Simulation summary

compound & symmetry & system & functional & remark & result \\
\hline
wz-GaN with a cation-site Sc concentration of 8.33% & - & (0001) film, -3% biaxial strain, one Ga$_{44}$Sc$_{4}$N$_{48}$ SQS & GGA-PBEsol & not checked against measurements & ε$_{⊥}$^S (static, E ⊥ c) 9.78; static relative permittivity ε$_{r}$ along c at constant strain 11.15 \\
Mo (110), bare & - & reaction Mo(CO)6 → Mo(CO)5* + CO* at a full inhibitor layer of methanesulfonic acid (bound by MeSO3H → CH3SO3* + ½ H2; 5.9 per nm²), less one molecule per cell,, lateral cell area: 1.54 nm² & rev-vdW-DF2//r2SCAN+rVV10 & not checked against measurements; the reference layer relaxed to a lower form & ΔE$_{r}$ for forming the adsorbed products from the non-interacting reactants 0.33 eV \\
polar orthorhombic Hf$_{0.5}$Zr$_{0.5}$O$_{2}$ with Ge substituting for 6.25% of the cations & - & lattice-matched to the polar phase's (111) plane under -2% biaxial strain, own minimum-energy orientation, cation disorder from a single Hf$_{15}$Zr$_{15}$Ge$_{2}$O$_{64}$ SQS & HSE06 on r2SCAN+rVV10 geometries & not checked against measurements & theoretical energy band gap (counting any defect levels) 5.6 eV \\
Nb & Im-3m & C migration by the interstitial mechanism, at the highest saddle for diffusion in three dimensions, C next to 4 Nb & r²SCAN & - & net Bader charge of carbon -1.64 e; Bader atomic volume of carbon 11.4 Å^3 \\
amorphous oxide with a metal composition of In:Ga:Zn = 1:1:2 & - & In atom (bonded to 4 O and 1 H; to 5 O without the defect; 1.90 Å from the defect) at an O vacancy holding two H (charge +2; as one H on metal and a hydroxyl; the missing O was bonded to 1 In and 3 Zn; nearest metals Zn at 2.0 Å, Zn at 2.0 Å, In at 2.1 Å, Zn at 2.4 Å and Zn at 3.6 Å) & r²SCAN & not checked against measurements; a learned potential made the glass; without the cell's charged background, about 0.2 eV higher per unit of positive charge; with the core hole its sign may differ & initial-state In 1s binding energy relative to the average for indium in the defect-free film 0.49 eV; In 1s BE shift (initial state only, same atom, defective minus pristine) 0.50 eV \\
amorphous oxide with a metal composition of In:Ga:Zn = 3:1:2 & - & O atom (bonded to 3 In; 3.08 Å from the defect) at an O vacancy holding two H (charge +2; as one H on metal and a hydroxyl; the missing O was bonded to 2 In and 1 Ga; nearest metals In at 2.1 Å, In at 2.4 Å, Ga at 2.4 Å, Ga at 3.2 Å and Zn at 3.5 Å) & r²SCAN & such values missed their lab check; a learned potential made the glass & C_Q (e²qQ/h) of ¹⁷O 6.03 MHz; asymmetry parameter η of the electric field gradient tensor 0.48 \\
amorphous HfO2 with 6.7 OH per nm² & - & reaction [C5H7O2]* + HfCp2Cl2 → Cl* + [C5H7O2]Hf(C5H5)2Cl* (HfCp2Cl2 = dichlorobis(cyclopentadienyl)hafnium) at a full inhibitor layer of acetylacetone (enol) (bound by Hacac + OH* → C5H7O2* + H2O; 3.3 per nm²), less one molecule per cell,, 1.19 nm² cell, gas at 10 Pa & transition-state theory on ωB97M-V//r2SCAN+rVV10 & not checked against measurements; one patch of a glass that a learned potential made; with estimated vibrations & Arrhenius activation energy referenced to the adsorbed state at 250 °C 1.19 eV; log10[k(250 °C)/s⁻¹] for the adsorbed precursor state reacting 2.0; log10 of the backward rate constant (s⁻¹) at 250 °C 7.3; log₁₀ of the forward reaction rate per surface site (s⁻¹) at 250 °C, back reaction ignored -5.2 \\
zircon-type ZrSiO$_{4}$ & - & point defect La$_{\mathrm{Zr}}$, lowest-energy configuration for each charge state & DD-r2SCAN & not checked against measurements & E(+/0) - E$_{VBM}$ 0.73 eV; pressure coefficient of the (+1/0) transition level relative to the valence band maximum -6 meV/GPa; pressure dependence of the (+1/0) level depth below E$_{C}$, d(E$_{C}$ − E$_{T}$)/dP 33 meV/GPa \\
scandium-doped HfO$_{2}$, monoclinic P21/c polymorph, 6.25% cation-site substitution, 1.56% of O sites vacant as compensation & - & unstressed, disorder represented by a single Hf$_{30}$Sc$_{2}$O$_{63}$ quasirandom cell & GGA-PBEsol & not checked against measurements & ε$_{∞}$ (mean) 4.91 \\
W–Hg pair (neutral atoms, isolated) & - & lowest-energy state found, with respect to the isolated atoms & scalar-relativistic Hartree-Fock & not checked against measurements; lacks spin-orbit coupling, which matters here & interatomic potential at 1.2 Å 136.5 eV; interatomic potential at 1.3 Å 90.84 eV; interatomic potential at 1.4 Å 61.91 eV; interatomic potential at 1.5 Å 42.54 eV; interatomic potential at 1.6 Å 29.54 eV; interatomic potential at 1.8 Å 14.46 eV \\
TaCl$_{3}$(O$_{2}$CH) + Cl⁺ + 2e⁻ channel in the electron ionization of gas-phase TaCl$_{4}$(O$_{2}$CH) & - & - & B2GP-PLYP-D3(BJ)//ωB97X-D3(BJ) & not checked against measurements & minimum energy thermochemically required for the reaction at 0 K 16.85 eV \\
*CH$_{3}$C(CH)C(CH)CH$_{3}$ → *CH$_{3}$C(C)C(CH)CH$_{3}$ + *H over Ru(10$\bar{1}$1) & - & - & harmonic transition-state theory on r2SCAN+rVV10//rev-vdW-DF2 & the same calculation in rev-vdW-DF2 missed its lab check on barriers & log10 of the forward rate constant in s⁻¹ at 200 °C 10.9; log10 of the forward rate constant in s⁻¹ at 300 °C 11.3; log10 of the forward rate constant in s⁻¹ at 400 °C 11.6; log10 of the site-normalized backward rate constant in s⁻¹ at unit coverages, 300 °C 4.3 \\
MoO2Br adsorbed on Si-terminated hexagonal MoSi2(10-11) & - & - & RPBE//rev-vdW-DF2 & the same calculation in rev-vdW-DF2 missed its lab check & adsorbate binding energy (negative = attractive) -3.26 eV; formation energy (reference phases: Mo(s), HBr(g), H$_{2}$O(g), H$_{2}$(g)) -2.03 eV \\
InGaZnO$_{4}$ (amorphous, bare surface) & - & surface Zn atom (bonded to 3 O, and to C of the adsorbate; 1.7 Å below the adsorbate-free surface's top heavy atom) beside reacted MgCp2 (split into C5H5Mg (on O and Zn) and C5H5 (on In)), coverage 0.86 × 10¹⁴ cm⁻² & r2SCAN on r2SCAN+rVV10 geometries & one small patch, and a learned potential made the glass; other products may be lower & initial-state Bader charge of Zn (no core hole) 1.18 e; Bader charge of Zn with the core hole (hole charge included) 1.71 e \\
H interstitial in amorphous In-Ga-Zn-O (In:Ga:Zn = 1:3:2) & - & structure 6, 168 atoms per cell, E$_{F}$ = E$_{C}$, μ = ½E(H$_{2}$) & r²SCAN & a learned potential made the glass; the activation energy is too high, to judge by measurements & sum of the lowest formation energy and the long-range migration barrier, charge +1 0.47 eV \\
the reaction AlH(CH3)2Cl* + RuCl3* → Ru(CH3)Cl3* + AlH(CH3)Cl* on Al-terminated RuAl(100) & - & - & rev-vdW-DF2 & this method missed its lab check; a bond is so stretched that an adsorbate may be little more than its pieces; the barrier may be too low, as DFT didn't follow the whole path; a lower minimum lies just before the saddle & energy barrier measured from the isolated adsorbed reactants 0.41 eV \\